PBEsol gives SrCo₂NiF₈ [P2/m, No. 10] (remark: not the ground state) a volume of 12.9 Å³/atom. PBEsol gives Cu₂Zn₂F₇ [C2/m, No. 12] (on the lattice of Ag2Zn2F7) a mean distance to the nearest neighbour of 1.920 Å and a mean distance from the Cu site to its 6 nearest neighbours of 2.249 Å. Experiment gives unstrained NiTi (austenite, Pm-3m) a band gap of 0 eV (metallic, no gap). HSE06 predicts that R-phase NiTi [P-3, No. 147] (+1% biaxial strain in the (0001) plane) has a calculated band gap of 0.00 eV. r²SCAN predicts that VPtAl [P6₃/mmc, No. 194] (spins alternating (10-10) planes) (remark: doubtful) has a magnetic moment of 0.00 μB/atom. PET-MAD-S 1.6+D3(BJ) (machine-learned potential) gives BeMg₃S₂Se₂ [R3m, No. 160] an elastic constant C44 of 16.73 GPa, a Poisson's ratio (Hill average) of 0.332, a longitudinal speed of sound in a polycrystal of 5.521 km/s, a transverse speed of sound in a polycrystal of 2.768 km/s and an elastic Debye temperature of 330.6 K. TASK gives Pb₂FeWO₆ [Fm-3m, No. 225] a magnetic moment of 0.40 μB/atom. r2SCAN+rVV10 gives CrSCl [P3m1] (at 2 GPa) a largest spin moment on one atom of 3.071 μB. PET-OMAD-S (machine-learned potential) gives CaPt₆B₂ [P6/mmm, No. 191] (at 3 GPa) a volume of 15.8 Å³/atom. r²SCAN gives α-NiMoO4 [C2/m] (+0.8% biaxial strain in the (100) plane) a volume of 12.2 Å³/atom. SG4 predicts that Ni₂Pd₄Ge₃ [Amm2, No. 38] (-2% biaxial strain in the (001) plane) has a density of states within about 0.2 eV of the Fermi level of 0.322 states/eV per atom. PBEsol+DMFT gives Ti₅Te₆Se₂ [C2/m, No. 12] a largest lasting moment of a d shell in the paramagnet of 0.405 μB, a largest instantaneous moment of a d shell of 1.609 μB and a mass enhancement of the quasiparticles of 1.357. WC predicts that MgBe₃Se₄ [P-43m, No. 215] has a volume of 19.2 Å³/atom. LDA gives C₁₂H₁₀Cl₂CdN₂O₄ [P-1, No. 2] (remark: doubtful: it includes the strain energy of another functional's geometry) a formation energy of -0.49 eV/atom. TASK predicts that AgC₂N₃ [Cmcm, No. 63] (+2% uniaxial strain along [001], other dimensions held) (remark: doubtful) has a hole mass (harmonic mean over directions) of 1.082 m_e. r2SCAN+rVV10 gives ZnNb₂Se₆ [C2/m, No. 12] a volume of 22.7 Å³/atom. SevenNet-0 (machine-learned potential) predicts that La2Y3LuO9 [P3m1] has a lowest optical phonon at the zone centre (negative if imaginary) of 45.69 cm⁻¹.